First-principles data

h-BN (No. 194), Si_B–C_B, at the measured lattice, charge +1, spin 1/2, about C1 symmetry, nucleus: N with 3 B at 1.45 Å, 3.0 Å from the atom with the most spin
functional: PBEsol on HSE06 geometries
a_iso(¹⁴N): 14.4 MHz
¹⁴N anisotropic hyperfine constant b (A∥ = a + 2b): 3.99 MHz
e²Qq/h (¹⁴N): 0.25 MHz
Voronoi spin population of the atom: 0.088 electrons

wurtzite AlN (P63mc), Ge on Al's site next to Li on Al's site, charge +1, spin 1, about C1 symmetry, nucleus: N with 3 Al at 1.89 to 1.92 Å and 1 Li at 2.17 Å, with the most spin
functional: HSE06
remark: the ground state is unsure
a_iso(¹⁴N): 9.81 MHz
¹⁴N anisotropic hyperfine constant b (A∥ = a + 2b): 17.8 MHz
e²Qq/h (¹⁴N): 5.77 MHz
EFG asymmetry (Vxx − Vyy)/Vzz: 0.04
Voronoi spin population of the atom: 0.767 electrons
integrated s spin density inside the atomic PAW sphere: 0.017 electrons

the reaction SiCl3I* → SiCl2I* + Cl* on Si-terminated Mo5Si3(110)
functional: RPBE//rev-vdW-DF2
remark: DFT didn't follow the whole path; the reactant is unbound in this method, so this means little
barrier height from the adsorbed reactant to the transition state: 0.28 eV

reaction HfCp(NH)* → Hf(NH)* + (Cp)* on Hf/N-terminated HfN(100)
functional: rev-vdW-DF2
remark: this method puts whole depositions too far uphill
energy change of the surface reaction, each species adsorbed on its own: 1.02 eV

reaction Cu(CF2C(O)CHC(CF3)O)(hfac)* → Cu(CF2C(O)CHC(CF3)O)* + hfac* on Al/Cu-terminated η2-CuAl(001) (axes b < c < a), hfac: hexafluoroacetylacetonate
functional: optB88-vdW//rev-vdW-DF2
remark: this method puts whole depositions too far uphill
energy change of the surface reaction, each species adsorbed on its own: -0.75 eV

single Mg atom adsorbed at a close-packed step of Ag(100)
functional: r2SCAN+rVV10
adatom energy at the step bottom relative to the terrace: -0.363 eV

α-In2Se3-type monolayer Ga2SSe2 (Se-Ga-S-Ga-Se, bottom to top), in a form with sixfold metals and the middle anion centred (AbCaB), on its own relaxed lattice
functional: r2SCAN+rVV10
remark: not checked against measurements
relative energy with respect to the polar structure: 552.87 meV per 5-atom cell

the gas-phase ligand exchange MoBr4 + Al(CH3)3 → Mo(CH3)Br3 + Al(CH3)2Br
functional: ωB97X-D3(BJ)
length of the reacting Mo–Br bond in the first reactant: 2.36 Å
Mayer bond order of the reacting Mo-Br bond in the first reactant: 1.17
q(Mo) (Hirshfeld, reactant 1): 0.49 e
separation between the Al and C atoms of the second reactant's reacting bond: 1.96 Å
Mayer bond order in reactant 2 of the Al–C bond involved in the reaction: 1.05
q_Hirshfeld(Al) in reactant 2: 0.59 e

sinoite (Si2N2O), P_Si–C_N, charge -1, spin 1/2, about C1 symmetry, nucleus: Si with 1 O at 1.63 Å and 3 N at 1.73 to 1.75 Å, 2.99 Å from the atom with the most spin
functional: HSE06
remark: this charge is never the stable one; the isotropic part lacks core polarization
smallest-magnitude principal value of the ²⁹Si hyperfine tensor: 4.65 MHz
middle principal silicon-29 HFC value by magnitude: 7.56 MHz
²⁹Si principal hyperfine coupling constant of largest magnitude: 8.46 MHz

reaction Ta(NH3)Cp2* → TaCp2* + NH3* on N-terminated ε-TaN(10-11)
functional: harmonic transition-state theory on optB88-vdW//rev-vdW-DF2
remark: the same calculation in rev-vdW-DF2 missed its lab check on barriers
lg(k_fwd/s⁻¹) at 200 °C: 7.5
lg(k_fwd/s⁻¹) at 300 °C: 8.7
lg(k_fwd/s⁻¹) at 400 °C: 9.6
log10 of the site-normalized backward rate constant in s⁻¹ at unit coverages, 300 °C: -1.6

monoclinic ZrO2 (P21/c) alloyed with Sr and W at 6.25% and 6.25% of the metal sites, respectively, stress-free, Zr28Sr2W2O64 SQS supercell, one configuration
functional: r2SCAN+rVV10
volumetric mass density: 6.049 g cm⁻³
effective infrared-active mode frequency: 329 cm⁻¹

HfC (Fm-3m), dissolved Sn, rich limits set by the pure elements or spontaneous vacancies, ignoring other compounds
functional: r²SCAN
remark: this method missed its lab check; this route is in doubt
equilibrium Ea for Hf-vacancy-assisted diffusion from the ground-state site, Hf-rich: 12.48 eV
Q (V_Hf mechanism, equilibrium, C-rich, from the most stable site): 11.03 eV

a shorted capacitor of wurtzite Al0.67Sc0.33N (0001) between Ti-ended TiN(111) electrodes, 8 cation planes thick, ordered alloy with zigzag chains of the rarer cation, rock-salt TiN strained to fit the film, abrupt single-domain model, with Al in place of all the outermost cations at its top interface, polarized away from the top interface
functional: LDA on r2SCAN+rVV10 geometries
remark: not checked against measurements; the electrode is strained by up to 5.6%
out-of-plane electric field in the film (negative when opposite to the polarization): 5.9 MV/cm

amorphous In-Ga-Zn-O (In:Ga:Zn = 1:3:2), Zn atom (bonded to 4 O; 2.86 Å from the defect) at an O vacancy holding two H (charge +2; as one H on metal and a hydroxyl; the missing O was bonded to 1 Ga and 3 Zn; nearest metals Zn at 1.8 Å, Zn at 1.9 Å, Ga at 2.2 Å, Zn at 2.9 Å and Ga at 3.3 Å)
functional: r²SCAN
remark: such values missed their lab check; a learned potential made the glass
⁶⁷Zn quadrupolar coupling constant C_Q: 15.5 MHz
electric-field-gradient (EFG) asymmetry η: 0.72

the reaction Al(N(CH3)2)Cl* → AlCl* + N(CH3)2* on Al/Ru-terminated RuAl(110)
functional: optB88-vdW//rev-vdW-DF2
remark: this method puts whole depositions too far uphill
energy change of the surface reaction, each species adsorbed on its own: 0.33 eV

lone manganese (Mn) atom on free-standing pristine monolayer 1H-WSe2, lattice stretched 6% in both in-plane directions, at the lowest-energy site
functional: r2SCAN+rVV10
d⊥ from the sheet mid-plane: 0.01 Å
Bader charge on the Mn atom: 0.62 e
Hirshfeld spin moment of Mn: 2.69 μ_B
net magnetic moment (spin): 3 μ_B
nearest-neighbour Mn–W distance: 2.39 Å
nearest-neighbour Mn–Se distance: 2.58 Å